Calculated properties

rhombohedral Sc₅N₄ (space group R3̄m, rhombohedral); r2SCAN+rVV10; incompressibility 157 GPa
orthorhombic NaZn₃AlSe₅ (space group P2₁2₁2₁, orthorhombic); r2SCAN+rVV10; incompressibility 50 GPa